We ran r2SCAN on r2SCAN+rVV10 geometries on an N atom (in a molecule with no bond to the surface; bonded to 2 C and Zr; one of 3 alike) of intact adsorbed ZrCp(NMe2)3 on OH-terminated amorphous SiO$_2$ (4.1 OH nm⁻²) (adsorbed at an areal density of 0.69/nm²) (remark: one small patch, and a learned potential made the glass; the surface is metastable, as it has a lower form; at best metastable, as a reacted form is lower) and found that its ground-state Bader charge of N is -1.28 e, its N Bader charge (core-hole state, incl. hole charge) is -1.21 e, its adsorbate Bader electron gain in the core-hole state (overstates charge transfer) is 0.06 and its range (max − min) of N 1s shifts over like atoms in the initial-state approximation is 0.33 eV. We ran r²SCAN on an N atom (bonded to 1 C at 1.34 Å and 4 Ti at 2.06 to 2.20 Å; bonded to the added C; in the electrode's outer plane) at C on O's site (0.8 Å outside the electrode's outer plane) in a stack of monoclinic ZrO2(010) between TiN(001) electrodes with 5.5 more O per nm² (remark: one small model of the interface; includes a wider rearrangement of the stack; atoms move off their sites) and found that its ground-state Bader charge of N is -1.61 e.